Formula; Space group; Case; Method; Remark; Result
3C-carborundum; #216; Zr(C), neutral, Zr relaxed off the site, like an interstitial beside a vacancy, 1e20 defects/cm³; HSE06 (partly with r²SCAN force constants) + T-matrix and Boltzmann transport; "the same calculation in r2SCAN missed its lab check; may not be converged in the phonon mesh; from a small supercell, whose images affect the defect strongly"; "kL (T = 300 K, boundary scattering length 20 nm) 25.6 W/(m·K); kL (T = 300 K, boundary scattering length 100 nm) 47.1 W/(m·K); kL (T = 300 K, boundary scattering length 1000 nm) 67.4 W/(m·K)"
alpha-aluminum(III) oxide; -; Sr(Al), charge -1, Sr relaxed off the site, no free-carrier scattering, 1e20 defects/cm³, averaged over directions; r²SCAN + T-matrix and Boltzmann transport; "this method missed its lab check on dopants that give free carriers; the defect's scattering is probably a little low"; κL (300 K, defect IFC perturbation only) 31.6 W/(m·K)